DFT results

GaB$_2$N$_2$P (space group Amm2), in the unit cell of AlB$_2$N$_2$P by LDA → hole mass (harmonic mean over directions) 0.647 m_e
ferric chloride (FeCl$_3$), isolated sheet by LDA (remark: doubtful) → hole mass (harmonic mean over directions) 1.893 m_e
MoSSe (space group P-6m2), -0.75% biaxial strain in the (0001) plane by GFN1-xTB (tight binding) (remark: doubtful: it relaxed to a cell whose proportions differ from the given one's by over 8%) → hole mass (harmonic mean over directions) 1.501 m_e, energy relative to the unstrained cell 1.141 meV/atom, mean in-plane stress, positive in tension -1.303 GPa
ordered Cd$_{0.5}$Hg$_{0.5}$Cl$_2$ (space group P$\bar{4}$m2) by PBE+D3(BJ) (remark: doubtful) → hole mass (harmonic mean over directions) 0.946 m_e
Ti$_2$ScKO$_6$ (space group Amm2) by r²SCAN → hole mass (harmonic mean over directions) 1.605 m_e
AlGa$_2$As$_3$ (space group Cc) by PBEsol → hole mass (harmonic mean over directions) 0.130 m_e, energy relative to the Imm2 order -0.029 meV/atom
TiSnY$_2$O$_6$ (space group R32) by r²SCAN → hole mass (harmonic mean over directions) 2.384 m_e
GeSi5N8 (space group I-4), +1.5% uniaxial strain along [110] by LDA (remark: doubtful) → hole mass (harmonic mean over directions) 1.253 m_e
alpha-cristobalite-like CO2 (space group P41212) by PBE → hole mass (harmonic mean over directions) 1.465 m_e
Ge5STe4 (space group Cm) by PBEsol (remark: doubtful) → hole mass (harmonic mean over directions) 0.070 m_e
ordered AlP$_{0.5}$As$_{0.5}$ (space group P3m1), applied [0001]–[1$\bar{1}$00] shear of +1.2% by PBEsol → hole mass (harmonic mean over directions) 0.348 m_e, energy relative to the unstrained cell 0.324 meV/atom, shear stress 0.399 GPa
CdK$_4$P$_2$ (space group R$\bar{3}$m), uniaxially strained by +1.6% along [11$\bar{2}$0] by PBEsol (remark: doubtful) → hole mass (harmonic mean over directions) 2.185 m_e
TiLa$_2$PbO$_6$ (space group R$\bar{3}$) by LDA (VWN) → hole mass (harmonic mean over directions) 0.813 m_e
Sn$_2$LaKO$_6$ (space group Amm2) by PBEsol (remark: doubtful) → hole mass (harmonic mean over directions) 1.803 m_e
Al$_3$Y$_2$BN$_6$ (space group P3m1) by PBE → hole mass (harmonic mean over directions) 0.938 m_e
K2SeBr6 (space group Fm-3m), +0.5% uniaxial strain along [110] by LDA (remark: doubtful) → hole mass (harmonic mean over directions) 0.880 m_e
cubic barium zirconate, under biaxial strain of -3% in the (001) plane by r²SCAN (remark: doubtful) → hole mass (harmonic mean over directions) 1.242 m_e
CdSn2ZnO4 (space group P4mm) by PBE+D3(BJ) → hole mass (harmonic mean over directions) 0.681 m_e
AlB$_2$N$_3$ (space group Cm), pressurized to 4 GPa by optB86b-vdW (remark: doubtful) → hole mass (harmonic mean over directions) 1.093 m_e
lanthanum tantalate (LaTaO$_4$) (space group P$\bar{4}$m2) by r²SCAN → hole mass (harmonic mean over directions) 7.554 m_e
zinc silicon nitride (ZnSiN$_2$) (space group P3m1) by PBEsol → hole mass (harmonic mean over directions) 0.581 m_e, shear modulus (Hill average) 92.52 GPa, Young's modulus (Hill average) 237.3 GPa, elastic constant C11 313.9 GPa, elastic constant C12 123.7 GPa
alpha-gallium nitride, uniaxially strained by +1% along [11$\bar{2}$0] by LDA → hole mass (harmonic mean over directions) 0.424 m_e [observed: unstrained GaN (P63mc): hole mass 0.6 m_e (density-of-states)]
Ga$_2$GeSiO$_7$ (space group Cm) by r²SCAN (remark: doubtful) → hole mass (harmonic mean over directions) 2.056 m_e
GaInBN3 (space group P3m1) by r²SCAN → hole mass (harmonic mean over directions) 0.379 m_e
Al$_2$In$_4$P$_5$Sb (space group Cm) by r²SCAN → hole mass (harmonic mean over directions) 0.208 m_e
cubic BaTiO3 (space group Pm-3m), +1% uniaxial strain along [111] by PBE → hole mass (harmonic mean over directions) 1.151 m_e, energy relative to the unstrained cell 1.080 meV/atom, uniaxial stress, positive in tension 2.829 GPa
Al$_2$GaAs$_3$ (space group I$\bar{4}$m2), uniaxially strained by +1% along [001] by PBEsol → hole mass (harmonic mean over directions) 0.176 m_e, energy relative to the unstrained cell 0.508 meV/atom, uniaxial stress, positive in tension 0.748 GPa
Ga$_2$InScO$_6$ (space group P$\bar{3}$m1) by mBJ (remark: doubtful) → hole mass (harmonic mean over directions) 3.323 m_e
Hf3ZrO8 (space group P-4m2), +1.6% biaxial strain in the (100) plane by AM05 → hole mass (harmonic mean over directions) 1.162 m_e
KLiTa2O6 (space group R3) by optB88-vdW (remark: doubtful) → hole mass (harmonic mean over directions) 2.159 m_e
SnZnO2 (space group P4/nmm) by rev-vdW-DF2 → hole mass (harmonic mean over directions) 0.679 m_e
AlGaMgSe$_4$ (space group I$\bar{4}$), pressurized to 1 GPa by AM05 → hole mass (harmonic mean over directions) 0.644 m_e